Calculated properties

SiGe (R-3m, no. 166), point defect Vac_Ge (q = 0), Ge-rich environment, 64 atoms per supercell; r2SCAN meta-GGA (remark: doubtful: it includes the strain energy of another functional's geometry); ΔEf 2.88 eV
hexagonal ZnTiO₃, point defect Oᵢ (q = 0), pure-element reservoirs, 40-atom supercell; AM05 (remark: doubtful: it includes the strain energy of another functional's geometry); ΔEf 1.65 eV
W₂MoReS₈ (Pmm2, no. 25), point defect Moᵢ (q = 0), pure-element reservoirs, 24-atom supercell; rev-vdW-DF2 (remark: doubtful: it includes the strain energy of another functional's geometry); ΔEf 2.18 eV
SnGe₄SeTe₄ (Cm, no. 8), point defect Sn_Ge (q = 0) (site 2 of 4), pure-element reservoirs, 30-atom supercell; rVV10; ΔEf -0.29 eV
MgZn₂O₃ (P3m1, no. 156), point defect Zn_Mg (q = 0) (site 1 of 2), pure-element reservoirs, 36-atom supercell; r2SCAN meta-GGA (remark: doubtful: it includes the strain energy of another functional's geometry); ΔEf 2.50 eV
AgP2BiSe6, neutral P vacancy (site 1 of 2) in a sheet, 30-atom cell, from the pure elements; PET-OMat-S (machine-learned potential); ΔEf 2.41 eV
Ag₃Au₅ (I4/mmm, no. 139), point defect Vac_Au (q = 0) (next to 4 Ag and 8 Au), Au-rich environment, 32 atoms per supercell; SevenNet-0 (machine-learned potential); ΔEf 0.60 eV
Ge₅Si₃ (P3m1, no. 156), point defect Vac_Ge (q = 0) (site 4 of 5), Ge-rich environment, 32 atoms per supercell; rev-vdW-DF2 (remark: doubtful: it includes the strain energy of another functional's geometry); ΔEf 1.76 eV
Ge₂Sb₄SeTe₇ (P1, no. 1), point defect Se_Ge (q = 0) (site 2 of 2), pure-element reservoirs, 28-atom supercell; r2SCAN+rVV10 (remark: doubtful); ΔEf 0.79 eV
Pb₂ZrTiO₆ (P4mm, no. 99), point defect Zr_Pb (q = 0) (site 2 of 2), pure-element reservoirs, 30-atom supercell; r2SCAN meta-GGA (remark: doubtful: it includes the strain energy of another functional's geometry); ΔEf -1.60 eV
GaAlNAs (P3m1, no. 156), point defect As_Ga (q = 0), pure-element reservoirs, 36-atom supercell; PBE+D3(BJ) (remark: doubtful: it includes the strain energy of another functional's geometry); ΔEf 1.65 eV
NiAl (R-3m, no. 166), point defect Ni_Al (q = 0), biaxial ε∥ = +1.6% in (0001) ({111} in cubic indices), 32 atoms/cell, Al-rich chemical potentials; DFT-LDA (remark: doubtful: it includes the strain energy of another functional's geometry); ΔEf 1.56 eV
elpasolite Cs₂NaYF₆ (Fm-3m, no. 225), point defect Hᵢ (q = 0), pure-element reservoirs, 30-atom supercell; DFT (PBE); ΔEf 4.21 eV
Re (P63/mmc), neutral Re vacancy (site 1 of 2), 36-atom cell, from the pure elements; EAM (force field); ΔEf 3.51 eV
zinc-blende GaN (F-43m, no. 216), point defect Hᵢ (q = 0), N-rich environment, 32 atoms per supercell; r2SCAN+D4 (remark: doubtful: it includes the strain energy of another functional's geometry); ΔEf 3.13 eV
InGaAl₂O₆ (R3, no. 146), point defect Ga_In (q = 0), pure-element reservoirs, 40-atom supercell; PBE+D3(BJ) (remark: doubtful: it includes the strain energy of another functional's geometry); ΔEf -0.84 eV
Hf₃TaSi₈ (C222, no. 21), point defect Vac_Si (q = 0) (next to 4 Hf, 9 Si and 1 Ta), pure-element reservoirs, 24-atom supercell; MACE-MPA-0 (machine-learned potential); ΔEf 1.71 eV
BaZrO₃ (Cmmm, no. 65), point defect Vac_Ba (q = 0), biaxially strained by +0.8% in the (110) plane, supercell of 30 atoms, pure-element chemical potentials; DFT (PBE); ΔEf 8.30 eV
MgCd2ZnS4 (Pm), neutral S vacancy (next to 3 Cd and 1 Mg), 32-atom cell, from the pure elements; DFT (PBEsol); ΔEf 2.33 eV
MgCo₄O₈ (R3m, no. 160), point defect Vac_Co (q = 0) (4-fold site), pure-element reservoirs, 26-atom supercell; DFT (PBEsol); ΔEf 3.60 eV
MoN (P6₃/mmc, no. 194), point defect Bᵢ (q = 0), N-rich environment, 32 atoms per supercell; DFT-LDA (remark: doubtful: it includes the strain energy of another functional's geometry); ΔEf 3.37 eV
CuAu-ordered Ga₂SbAs (P-4m2, no. 115), point defect Vac_Sb (q = 0), pure-element reservoirs, 32-atom supercell; PET-OMAD-S (machine-learned potential); ΔEf 2.15 eV
NbSiC₂ (P6₃mc, no. 186), point defect Vac_Nb (q = 0), pure-element reservoirs, 32-atom supercell; TPSS (remark: doubtful: it includes the strain energy of another functional's geometry); ΔEf 3.20 eV
Na₅Cd₂As₃ (I4/mmm, no. 139), point defect Naᵢ (q = 0), pure-element reservoirs, 30-atom supercell; DFT (PBEsol); ΔEf 0.39 eV